At the LDA level, strontium selenide (Fm$\bar{3}$m) (on the lattice of CaSe) shows a theoretical minimum direct energy gap of 2.005 eV. Experimentally, unstrained SrSe (NaCl type, Fm-3m) has a smallest direct gap of 4.47 eV (single crystal, 2 K, direct gap at X point).
At the GGA-PBE level, O3-NaO$_{2}$Sc (+2% biaxial strain in the (0001) plane) shows a conduction-band effective mass of 1.25 m_e.